First-principles data

beta-trisilicon tetranitride, palladium on the silicon site, charge -1, spin 3/2, about Cs symmetry, nucleus: N with 3 Si at 1.72 to 1.73 Å, 4.49 Å from the atom with the most spin; HSE06 (remark: the ground state is unsure); isotropic ¹⁴N hyperfine coupling a: 1.63 MHz; axial ¹⁴N hyperfine coupling b (A∥ = a + 2b): 0.46 MHz; quadrupole coupling eQVzz/h of ¹⁴N: -2.25 MHz; field-gradient asymmetry η: 0.20; net spin on the atom (in its Voronoi cell): 0.024 electrons; net s spin on the atom (in its PAW sphere): 0.002 electrons
2H-aluminium nitride, pair made of beryllium on the aluminum site and carbon on the nitrogen site, charge -1, spin 1/2, about C3v symmetry, nucleus: N with 4 Al at 1.88 to 1.93 Å, 3.02 Å from the atom with the most spin, mean of 3 alike; r2SCAN on HSE06 geometries (remark: in a test radical the isotropic part was over 25% off the all-electron value); isotropic ¹⁴N hyperfine coupling a: 6.92 MHz; axial ¹⁴N hyperfine coupling b (A∥ = a + 2b): 1.83 MHz
cubic boron nitride, pair made of beryllium on the boron site and beryllium on the boron site, charge -1, spin 1/2, about C2v symmetry, nucleus: N with 3 B at 1.53 to 1.55 Å and 1 Be at 1.68 Å, 2.6 Å from the atom with the most spin, mean of 2 alike; DD-PBE0 on HSE06 geometries; isotropic ¹⁴N hyperfine coupling a: 9.32 MHz; axial ¹⁴N hyperfine coupling b (A∥ = a + 2b): 6.58 MHz; quadrupole coupling eQVzz/h of ¹⁴N: -1.13 MHz; net spin on the atom (in its Voronoi cell): 0.108 electrons
hexagonal gallium mononitride, pair made of lithium on the gallium site and fluorine at an interstitial site, charge -2, spin 1/2, about Cs symmetry, nucleus: N with 4 Ga at 1.93 to 1.98 Å, 2.84 Å from the atom with the most spin, mean of 2 alike; PBEsol on HSE06 geometries; isotropic ¹⁴N hyperfine coupling a: 1.94 MHz; axial ¹⁴N hyperfine coupling b (A∥ = a + 2b): 1.24 MHz; quadrupole coupling eQVzz/h of ¹⁴N: -0.42 MHz; net spin on the atom (in its Voronoi cell): 0.020 electrons